DFT results

## Ca3MgFe2(CO3)6 [P-1], at 600 K
r2SCAN+U results
frequency at 50% cumulative lattice thermal conductivity for 100 nm grains: 87 cm^-1
frequency at 90% cumulative lattice thermal conductivity for 100 nm grains: 217 cm^-1

## InAlS3 [Cmc21], at 600 K
r2SCAN+rVV10 results
frequency at 50% cumulative lattice thermal conductivity for 100 nm grains: 50 cm^-1
frequency at 90% cumulative lattice thermal conductivity for 100 nm grains: 168 cm^-1

## ZnPtF$_{6}$ [R$\bar{3}$], temp. 300 K
DFT-r2SCAN results
frequency at 50% cumulative lattice thermal conductivity for 100 nm grains: 65 cm^-1
frequency at 90% cumulative lattice thermal conductivity for 100 nm grains: 155 cm^-1

## Co$_{2}$(SeO$_{3}$)F$_{2}$ [Pnma], temp. 600 K
r2SCAN+U results
frequency at 50% cumulative lattice thermal conductivity for 100 nm grains: 66 cm^-1
frequency at 90% cumulative lattice thermal conductivity for 100 nm grains: 241 cm^-1